Task: estimate the LDA result for a SSe₄Sn₅(11-20) slab (space group #166) (film 6.3 angstroms in thickness) (remark: doubtful: it includes the strain energy of another functional's geometry).
Answer: γ_surf 0.7 J m⁻²

Q: What does PET-MAD-S 1.6 (machine-learned potential) give for a cubic AlP(110) slab (film 15.6 angstroms in thickness)?
A: The γ_surf is 1.0 J m⁻².

Task: estimate the r2SCAN result for the (100) surface of In2Al2S5O (space group C2) (13.6 Å film).
Answer: γ_surf 0.5 J m⁻²

Q: What does EAM (force field) give for the (100) surface of CoPdNi (space group I4mm) (5.3 Å film)?
A: The γ_surf is 1.9 J m⁻².

Task: estimate the SevenNet-l3i5 (machine-learned potential) result for a C₃Si(11-20) slab (space group #160) (film 7.1 angstroms in thickness).
Answer: γ_surf 1.0 J m⁻²

Q: What does revPBE give for the (010) surface of ZrNb2 (space group Fmmm) (4.9 Å film) (remark: doubtful: it includes the strain energy of another functional's geometry)?
A: The γ_surf is 1.8 J m⁻².

Task: estimate the LDA result for a face-centered cubic Ag(110) slab (film 7.1 angstroms in thickness).
Answer: γ_surf 1.4 J m⁻²
In experiments on Ag (Fm-3m), the mean surface energy is 1.14 J/m² (crystal-vapour).

Task: estimate the PBEsol result for a B1 BrCs(001) slab (film 3.6 angstroms in thickness).
Answer: γ_surf 0.1 J m⁻²

Task: estimate the PBE result for a hexagonal MoSi₂(0001) slab (film 13.1 angstroms in thickness).
Answer: γ_surf 2.0 J m⁻²

Task: estimate the LDA result for an AlGa₄InN₆(010) slab (space group #8) (film 9.8 angstroms in thickness) (remark: doubtful: it includes the strain energy of another functional's geometry).
Answer: γ_surf 2.0 J m⁻²

Task: estimate the AM05 result for the (110) surface of GeNiSi (space group F-43m) (5.9 Å film) (remark: doubtful: it includes the strain energy of another functional's geometry).
Answer: γ_surf 1.3 J m⁻²

Task: estimate the PBE result for the (11-20) surface of Ga2AlP3 (space group P3m1) (7.8 Å film).
Answer: γ_surf 0.8 J m⁻²